Calculated properties

formula & space group & case & functional & result \\
\hline
(111)-oriented cubic Laves phase TmIr$_{2}$ surface & - & terminated by a half layer of Ir over Tm & r2SCAN & mean in-plane tensile surface stress 3.1 N/m \\
Tl2Se3 & C2/c & (001) surface, ending in Se over Tl, from the bulk band edges & HSE06 & ionization potential 4.55 eV \\
ScRh3C & Pm-3m & (110) surface, ending in half a plane of Rh over ScRhC & r2SCAN & vertical relaxation of surface rhodium (negative towards the centre of the slab) -0.21 Å \\
MgHg$_{2}$CdTe$_{4}$ & I$\bar{4}$2m, No. 121 & Hg monovacancy, in the growth environment that most promotes this defect & r2SCAN+rVV10 with HSE06 band edges & formation energy at the VBM for charge state +4 2.12 eV; formation energy at the VBM for charge state +3 1.77 eV; formation energy at the VBM for charge state +2 1.61 eV; formation energy at the VBM for charge state +1 2.59 eV; formation energy at the VBM for charge state 0 1.63 eV; formation energy at the VBM for charge state -2 2.42 eV \\